| Compound | Case | Method | Remark | Result |
|---|---|---|---|---|
| bare Co(0001) | reaction Hf(NMe2)4 → C8H23HfN4* + H* (by C-H scission; Hf(NMe2)4 = tetrakis(dimethylamido)hafnium) at a full inhibitor layer of 3-hexyne (bound by hexyne → C6H9* + ½ H2; 3.4 per nm²), less one molecule per cell,, 1.47 nm² cell | r²SCAN+rVV10 | - | QTAIM charge of the reacting Co atom at the transition state 0.09 e; QTAIM charge of the reacting C atom at the transition state 0.34 e; QTAIM charge of the reacting H atom at the transition state -0.17 e |
| native oxide of Co metal (wurtzite CoO(0001) model, 5.7 bridging OH groups per nm²) | reaction Ru(tmm)(CO)3 → C7H5O3Ru* + H* (by C-H scission, and then H2O leaves to the gas; Ru(tmm)(CO)3 = tricarbonyl(trimethylenemethane)ruthenium) at a full inhibitor layer of acetylacetone (enol) (bound by Hacac + OH* → C5H7O2* + H2O; 2.8 per nm²), less one molecule per cell,, lateral cell area: 1.40 nm² | r²SCAN+rVV10 | an unconfirmed saddle; other bonds change too | QTAIM charge of the reacting Co atom at the transition state 1.22 e; QTAIM charge of the reacting O atom at the transition state -1.23 e; QTAIM charge of the reacting C atom at the transition state -0.51 e; QTAIM charge of the reacting H atom at the transition state 0.47 e |